r2SCAN+rVV10 run on triclinic C₁₀H₁₄Cl₂N₂O₂Pd (#2) finished: field gradient Vzz (N) = 11.2 ×10²¹ V/m², field gradient's asymmetry (N) = 0.13, quadrupole coupling size (N) = 5.52 MHz, highest NQR line (N) = 4.32 MHz, field gradient Vzz (O) = 18.2 ×10²¹ V/m², field gradient's asymmetry (O) = 0.37
r2SCAN+U run on tetragonal Ba₂CaCeGd₂Cu₂Ti₂O₁₄ (#99) finished: field gradient Vzz (Ca) = -2.96 ×10²¹ V/m², field gradient's asymmetry (Ca) = 0.00, quadrupole coupling size (Ca) = 2.92 MHz, highest NQR line (Ca) = 0.626 MHz
r2SCAN meta-GGA run on tetragonal Ag₂RuF₆ (#128) finished: field gradient Vzz (Ag) = 9.23 ×10²¹ V/m², field gradient's asymmetry (Ag) = 0.47, field gradient Vzz (Ru) = 18.6 ×10²¹ V/m², field gradient's asymmetry (Ru) = 0.00, quadrupole coupling size (Ru) = 207 MHz, highest NQR line (Ru) = 62.0 MHz
r2SCAN+rVV10 run on monoclinic K₃AcSc₂Te₆ (#12) finished: field gradient Vzz (Sc) = -0.091 ×10²¹ V/m², field gradient's asymmetry (Sc) = 0.99, quadrupole coupling size (Sc) = 0.484 MHz, highest NQR line (Sc) = 0.093 MHz, field gradient Vzz (Ac) = 7.70 ×10²¹ V/m², field gradient's asymmetry (Ac) = 0.08
r2SCAN meta-GGA run on cubic Zr₃Ga (#223) finished: field gradient Vzz (Zr) = 12.0 ×10²¹ V/m², field gradient's asymmetry (Zr) = 0.00, quadrupole coupling size (Zr) = 51.2 MHz, highest NQR line (Zr) = 15.4 MHz, field gradient Vzz (Ga) = 0.00 ×10²¹ V/m²
r2SCAN+U run on Han blue (BaCuSi₄O₁₀) finished: field gradient Vzz (Ba) = -3.26 ×10²¹ V/m², field gradient's asymmetry (Ba) = 0.00, quadrupole coupling size (Ba) = 18.6 MHz, highest NQR line (Ba) = 9.31 MHz, field gradient Vzz (Cu) = -7.99 ×10²¹ V/m², field gradient's asymmetry (Cu) = 0.00
r2SCAN meta-GGA run on cubic Ra₂GdOsO₆ (#225) finished: field gradient Vzz (Ra) = 0.47 ×10²¹ V/m², field gradient's asymmetry (Ra) = 0.00, field gradient Vzz (Gd) = -0.153 ×10²¹ V/m², field gradient's asymmetry (Gd) = 0.00, quadrupole coupling size (Gd) = 4.71 MHz, highest NQR line (Gd) = 2.36 MHz
r2SCAN meta-GGA run on MnNi12Zn3 (P4/mmm) finished: field gradient Vzz (Mn) = -0.30 ×10²¹ V/m², field gradient's asymmetry (Mn) = 0.00, quadrupole coupling size (Mn) = 2.41 MHz, highest NQR line (Mn) = 0.724 MHz
r2SCAN+U+rVV10 run on rhombohedral Rb₃K₃NiBr₈ (#166) finished: field gradient Vzz (Rb) = 3.87 ×10²¹ V/m², field gradient's asymmetry (Rb) = 0.89, quadrupole coupling size (Rb) = 12.5 MHz, highest NQR line (Rb) = 7.02 MHz, field gradient Vzz (K) = 1.55 ×10²¹ V/m², field gradient's asymmetry (K) = 0.50
r2SCAN meta-GGA run on orthorhombic YRh₄Ga₂ (#62) finished: field gradient Vzz (Y) = 2.68 ×10²¹ V/m², field gradient's asymmetry (Y) = 0.10
r2SCAN meta-GGA run on monoclinic KVO₂(SO₄)·3H₂O (#4) finished: field gradient Vzz (K) = 1.33 ×10²¹ V/m², field gradient's asymmetry (K) = 0.88, quadrupole coupling size (K) = 1.94 MHz, highest NQR line (K) = 1.09 MHz, field gradient Vzz (V) = -7.51 ×10²¹ V/m², field gradient's asymmetry (V) = 0.94
r2SCAN meta-GGA run on monoclinic Ba₂Ru₃B₅ (#5) finished: field gradient Vzz (Ba) = -22.4 ×10²¹ V/m², field gradient's asymmetry (Ba) = 0.22, quadrupole coupling size (Ba) = 128 MHz, highest NQR line (Ba) = 64.6 MHz
r2SCAN meta-GGA run on monoclinic Y₂Ni₂Ge (#15) finished: field gradient Vzz (Y) = 6.06 ×10²¹ V/m², field gradient's asymmetry (Y) = 0.59, field gradient Vzz (Ni) = 5.00 ×10²¹ V/m², field gradient's asymmetry (Ni) = 0.30, quadrupole coupling size (Ni) = 19.6 MHz, highest NQR line (Ni) = 9.95 MHz
r2SCAN+rVV10 run on HfGeTe3 (Pnma) finished: field gradient Vzz (Hf) = -8.24 ×10²¹ V/m², field gradient's asymmetry (Hf) = 0.38, quadrupole coupling size (Hf) = 671 MHz, highest NQR line (Hf) = 142 MHz, field gradient Vzz (Ge) = -3.07 ×10²¹ V/m², field gradient's asymmetry (Ge) = 0.73
r2SCAN meta-GGA run on tetragonal CaCe₂Se₂F₄ (#139) finished: field gradient Vzz (Ca) = 0.63 ×10²¹ V/m², field gradient's asymmetry (Ca) = 0.11, quadrupole coupling size (Ca) = 0.626 MHz, highest NQR line (Ca) = 0.134 MHz, field gradient Vzz (Se) = -3.56 ×10²¹ V/m², field gradient's asymmetry (Se) = 0.08
r2SCAN meta-GGA run on orthorhombic ScRh₂Sn₂ (#59) finished: field gradient Vzz (Sc) = 2.95 ×10²¹ V/m², field gradient's asymmetry (Sc) = 0.92, quadrupole coupling size (Sc) = 15.7 MHz, highest NQR line (Sc) = 3.06 MHz
r2SCAN+rVV10 run on orthorhombic K₂NiCrSe₄ (#70) finished: field gradient Vzz (Se) = -7.90 ×10²¹ V/m², field gradient's asymmetry (Se) = 0.49
r2SCAN+U run on Sr2MnNbO6 (C2/m) finished: field gradient Vzz (Sr) = -4.09 ×10²¹ V/m², field gradient's asymmetry (Sr) = 0.36, quadrupole coupling size (Sr) = 30.2 MHz, highest NQR line (Sr) = 4.98 MHz, field gradient Vzz (Mn) = -3.93 ×10²¹ V/m², field gradient's asymmetry (Mn) = 0.05
r2SCAN meta-GGA run on κ-Zr₉Re₄B finished: field gradient Vzz (B) = -0.74 ×10²¹ V/m², field gradient's asymmetry (B) = 0.00, quadrupole coupling size (B) = 0.723 MHz, highest NQR line (B) = 0.361 MHz
r2SCAN meta-GGA run on hexagonal Zr₄Ga₃ (#191) finished: field gradient Vzz (Ga) = -7.41 ×10²¹ V/m², field gradient's asymmetry (Ga) = 0.79, quadrupole coupling size (Ga) = 30.6 MHz, highest NQR line (Ga) = 16.8 MHz
r2SCAN+U run on cubic K₄NaNi₃F₁₂ (#229) finished: field gradient Vzz (K) = -0.17 ×10²¹ V/m², field gradient's asymmetry (K) = 0.51, quadrupole coupling size (K) = 0.251 MHz, highest NQR line (K) = 0.131 MHz, field gradient Vzz (Na) = 0.29 ×10²¹ V/m², field gradient's asymmetry (Na) = 0.00
r2SCAN meta-GGA run on trigonal Ca₃Pt₉SiB₂ (#164) finished: field gradient Vzz (Si) = -4.35 ×10²¹ V/m², field gradient's asymmetry (Si) = 0.00, field gradient Vzz (B) = -0.26 ×10²¹ V/m², field gradient's asymmetry (B) = 0.00, quadrupole coupling size (B) = 0.260 MHz, highest NQR line (B) = 0.130 MHz
r2SCAN+rVV10 run on monoclinic K₂CdSbH (#11) finished: field gradient Vzz (H) = 0.37 ×10²¹ V/m², field gradient's asymmetry (H) = 0.08, quadrupole coupling size (H) = 0.026 MHz, highest NQR line (H) = 0.020 MHz
r2SCAN meta-GGA run on orthorhombic BaAg₄Si₂ (#65) finished: field gradient Vzz (Ba) = 3.04 ×10²¹ V/m², field gradient's asymmetry (Ba) = 0.29, quadrupole coupling size (Ba) = 17.3 MHz, highest NQR line (Ba) = 8.79 MHz, field gradient Vzz (Si) = 2.59 ×10²¹ V/m², field gradient's asymmetry (Si) = 0.11
r2SCAN meta-GGA run on orthorhombic TiGe (#62) finished: field gradient Vzz (Ti) = -0.80 ×10²¹ V/m², field gradient's asymmetry (Ti) = 0.43, quadrupole coupling size (Ti) = 4.79 MHz, highest NQR line (Ti) = 1.01 MHz, field gradient Vzz (Ge) = -5.58 ×10²¹ V/m², field gradient's asymmetry (Ge) = 0.94
r2SCAN meta-GGA run on trigonal ScPd₂Ga₂Sn (#164) finished: field gradient Vzz (Sc) = 0.19 ×10²¹ V/m², field gradient's asymmetry (Sc) = 0.00, quadrupole coupling size (Sc) = 0.992 MHz, highest NQR line (Sc) = 0.213 MHz, field gradient Vzz (Pd) = 5.52 ×10²¹ V/m², field gradient's asymmetry (Pd) = 0.00
r2SCAN meta-GGA run on hexagonal Ta₂VB₆ (#191) finished: field gradient Vzz (Ta) = 11.1 ×10²¹ V/m², field gradient's asymmetry (Ta) = 0.00, quadrupole coupling size (Ta) = 853 MHz, highest NQR line (Ta) = 183 MHz, field gradient Vzz (V) = -1.12 ×10²¹ V/m², field gradient's asymmetry (V) = 0.00
r2SCAN meta-GGA run on cubic La₂Rh₃Sb₂ (#199) finished: field gradient Vzz (Sb) = -20.2 ×10²¹ V/m², field gradient's asymmetry (Sb) = 0.00, quadrupole coupling size (Sb) = 265 MHz, highest NQR line (Sb) = 79.6 MHz
r2SCAN meta-GGA run on cubic Cu₃Ti₄O₁₂ (#204) finished: field gradient Vzz (Cu) = -14.0 ×10²¹ V/m², field gradient's asymmetry (Cu) = 0.01, quadrupole coupling size (Cu) = 74.4 MHz, highest NQR line (Cu) = 37.2 MHz, field gradient Vzz (Ti) = 0.90 ×10²¹ V/m², field gradient's asymmetry (Ti) = 0.00
r2SCAN meta-GGA run on tetragonal Ir₈In (#139) finished: field gradient Vzz (In) = 2.67 ×10²¹ V/m², field gradient's asymmetry (In) = 0.00, quadrupole coupling size (In) = 49.9 MHz, highest NQR line (In) = 8.32 MHz
r2SCAN meta-GGA run on Cu2AuSi (Pmm2) finished: field gradient Vzz (Si) = 1.55 ×10²¹ V/m², field gradient's asymmetry (Si) = 0.88
r2SCAN meta-GGA run on orthorhombic CaRu₂PN (#63) finished: field gradient Vzz (Ca) = 0.89 ×10²¹ V/m², field gradient's asymmetry (Ca) = 0.09, quadrupole coupling size (Ca) = 0.880 MHz, highest NQR line (Ca) = 0.188 MHz, field gradient Vzz (Ru) = 6.26 ×10²¹ V/m², field gradient's asymmetry (Ru) = 0.94